Simulation summary

compound	space group	case	functional	near-Fermi-level density of states (DOS, window half-width ≈ 0.4 eV) [states/eV per atom]
divanadium hydride (V2H)	I41/amd, no. 141	nitrogen-for-hydrogen substitution (N_H), x_N = 12.5%	DFT-PBE	0.622
Ta2TiCN2	Pm, no. 6	boron-for-carbon substitution (B_C), x_B = 16.7%	DFT (r2SCAN)	0.380